First-principles data

[HSE] In on As's site near the interface of Al2O3 on In-terminated InAs(001), 5.1 Å into the InAs from interface 1, the upper cation-terminated (001) face of InAs against Al2O3, at a site bonded to 4 In (remark: one site in one model; shallow levels aren't counted; a stable charge may be missing): lowest-energy charge state over the entire InAs bandgap = -1 e